Simulation summary

We ran rev-vdW-DF2 on the reaction CoCp(CO)2* → CoCp(CO)* + CO* on Si-terminated CoSi2(111) precovered with 3.4 (Cp) per nm² (periodic surface cell of 1.49 square nanometres) (remark: the barrier may be far too high, as the path may not begin at the reactant's lowest pose; the layer rearranges into a higher form than its reference, and a lower one may exist; the search may have missed a lower arrangement of the layer) and found that its length of the breaking Co-C bond in the transition state is 2.65 angstrom, its ν‡ (magnitude of the imaginary frequency, fixed slab) is 242 cm⁻¹, its Bader charge on the adsorbate in the transition state (net) is -1.06 e and its ZPE correction to Ea,fwd is -0.06 eV.